DFT results

clean NiSi(010) surface (indexed in Pnma with b as the shortest axis), surface Si atom (bonded to 4 Ni and Si, and to Cl of the adsorbate; 0.1 Å above the adsorbate-free surface's top heavy atom; one of 2 alike) beside reacted WCl5 (split into Cl4W (on Ni and Si) and Cl (on Si)), coverage 0.89 per nm² by r2SCAN+rVV10 (remark: the thin slab distorts; the surface is metastable, as it has a lower form; other products may be lower) → shortest Si-Ni bond distance 2.26 Å, longest Si-Ni bond distance 2.44 Å, interatomic distance between bonded Si atoms 2.46 Å, length of the Si-Cl bond to the adsorbed species 2.08 Å